1. MnNbVO6 [P1]: SevenNet-l3i5 (machine-learned potential) (remark: without LO-TO splitting) maximum zone-center phonon frequency (no LO-TO splitting) 906 cm-1
2. CsRb2InBr4 [P2/m]: PBEsol calculated VBM–CBM gap 3.04 eV
3. LiTaPtCd [F-43m]: PET-OMat-S (machine-learned potential) bulk modulus 147 GPa
4. Cu2SnCl6 [R3], -3% biaxial strain in the (0001) plane: HSE06+D3(BJ) calculated minimum direct band gap 2.395 eV, energy difference ΔE with respect to the unstrained lattice 9.670 meV atom⁻¹, ⟨σ∥⟩ (tension positive) -2.483 GPa
5. RbHgBiBr3Cl3 [P1]: PBEsol Voigt–Reuss–Hill shear modulus 3.63 GPa, Young's modulus (Voigt–Reuss–Hill average) 9.67 GPa, highest Gamma-point phonon wavenumber of the calculated cell 231.6 cm-1, excess enthalpy over a mechanical mixture of P312 RbHgBiBr6 and P312 RbHgBiCl6 -2.320 meV atom⁻¹, isotropic Poisson ratio (VRH) 0.330, aggregate compressional wave velocity VP 1.819 km s⁻¹
6. Ba3Ga2O6 [I4/mmm]: PBEsol harmonic average of the effective mass of holes over crystal directions 1.151 m₀, Voigt–Reuss–Hill shear modulus 48.04 GPa, Young's modulus (Voigt–Reuss–Hill average) 125.5 GPa, stiffness matrix element C11 155.2 GPa, stiffness matrix element C12 116.1 GPa
7. Ta3W2V [P4/mmm]: SG4 mean atomic volume 16.3 A^3/atom
8. beta-Ga2O3 [C2/m], +2% strain applied along the [010] axis: GFN1-xTB (tight binding) energy difference ΔE with respect to the unstrained lattice 1.991 meV atom⁻¹, uniaxial normal stress (compression negative) 2.845 GPa
9. Ti3HfAl8 [P3m1]: r2SCAN density of states within about 0.4 eV of the Fermi energy 0.409 states/eV per atom
10. Hf4AlAsN2 [P-6m2]: HSE06 mean atomic volume 15.5 A^3/atom
11. Mg3TaNb2N6 [C2/m]: TM density of states within about 0.4 eV of the Fermi energy 0.330 states/eV per atom
12. In3GaAl2N6 [P3m1], +2.4% biaxial strain in the (0001) plane: PBEsol energy difference ΔE with respect to the unstrained lattice 13.70 meV atom⁻¹, ⟨σ∥⟩ (tension positive) 6.751 GPa
13. InGaSTe [P-3m1], -1% biaxial strain in the (0001) plane: PET-MAD-S 1.6+D3(BJ) (machine-learned potential) energy difference ΔE with respect to the unstrained lattice 1.394 meV atom⁻¹, ⟨σ∥⟩ (tension positive) -0.811 GPa
14. Sc4Ti4Si3Ge [I4mm]: PET-OMat-S (machine-learned potential) isotropic aggregate VS 3.569 km s⁻¹, elastic-constant Debye temperature TD 449.1 K
15. Ca2LaNbO6 [I4/m]: PBEsol E_f -2.99 eV per atom
16. BeOsPb [I4mm]: TM mean atomic volume 15.5 A^3/atom